Simulation summary

## polar o-HfO2 (Pca2_1) with a cation sublattice that is 12.5% Ta and 3.12% vacant, the vacancies compensating the Ta, zero stress, single Hf27Ta4O64 SQS, lowest-energy unconstrained switching path found, 32 f.u. reversed
DFT-PBEsol results
remark: not checked against measurements
switching barrier Eb: 49.3 meV per formula unit

## abstraction reaction SiH3N(CH3)2 + OH → SiH2N(CH3)2 + H2O in the gas phase
transition-state theory with Eckart tunneling on ωB97M-V//ωB97X-D3(BJ) results
remark: overstated, as the saddle lies below the reactants
common logarithm of the limiting high-pressure reaction probability per collision at 100 °C: -2.7
common logarithm of the limiting high-pressure reaction probability per collision at 200 °C: -2.9
common logarithm of the limiting high-pressure reaction probability per collision at 300 °C: -3.0
common logarithm of the limiting high-pressure reaction probability per collision at 400 °C: -3.0